Within DFT (LDA), a 2D sheet of Cu$_2$SnBr$_6$ is found to have an electron affinity of 5.88 eV.
Within DFT-PBEsol, a neutral I vacancy in a sheet of CoTeI (36-atom cell) (remark: doubtful) is found to have an electron affinity of 4.44 eV.
Within DFT-r2SCAN, the (001) surface of Pb2O3 [P21/c] (10.8 Å film) is found to have an electron affinity of 4.60 eV.
The (010) surface of CaBiO2Cl [P21/m] (8.2 Å film) was studied in DFT-PBEsol, where its electron affinity equals 2.66 eV.
Within TPSS, the (100) surface of RbAgH2Br4 [I222] (9.2 Å film) is found to have an electron affinity of 2.98 eV.
A 2D sheet of ordered SnS$_{0.5}$Se$_{1.5}$ [Pmn2$_1$] (1 layer) was studied in PBEsol+D3 (remark: doubtful), where its electron affinity equals 5.22 eV.
A (100)-oriented surface of Ba$_4$SbTe$_2$Cl [I4/mmm] (3.4 Å film) was studied in r2SCAN+D3(BJ)-ATM, where its electron affinity equals 1.82 eV.
Within r2SCAN+D3(BJ)-ATM, a (001)-oriented surface of Lu$_2$TiO$_5$ [Cmcm] (5.1 Å film) is found to have an electron affinity of 1.42 eV.
Within r2SCAN+rVV10, a (11-20)-oriented surface of KNaTeBr$_6$ [P312] (14.7 Å film) is found to have an electron affinity of 4.87 eV.
A (010)-oriented surface of CsAgS$_3$ [C2/c] (12.9 Å film) was studied in DFT-r2SCAN, where its electron affinity equals 3.23 eV.
Within DFT (LDA), a (010)-oriented surface of SrSn$_2$Te$_3$ [C2/m] (20.5 Å film) is found to have an electron affinity of 4.92 eV.
Within DFT-HSE06, a (100)-oriented surface of Rb$_2$NiBr$_5$ [I4mm] (14.9 Å film) is found to have an electron affinity of 5.90 eV.
Within HSEsol, a 2D sheet of ordered W$_{0.5}$Mo$_{0.5}$S$_{1.5}$Se$_{0.5}$ [C2/m] (1 layer) (remark: doubtful) is found to have an electron affinity of 3.80 eV.
Within GAM, the neutral S$_{\mathrm{Se}}$ defect (3-fold site) in a sheet of Sb$_6$S$_4$Se$_2$Te$_3$ (30-atom cell) (remark: doubtful) is found to have an electron affinity of 4.11 eV.
Within WC, a (11-20)-oriented surface of ordered Mg$_{0.25}$Cd$_{0.5}$Hg$_{0.25}$Te [R3m] (9.2 Å film) is found to have an electron affinity of 3.83 eV.
A (11-20)-oriented surface of ordered Cd$_{0.25}$Hg$_{0.75}$Se$_{0.5}$Te$_{0.5}$ [R3m] (11.2 Å film) was studied in HSE12, where its electron affinity equals 4.33 eV.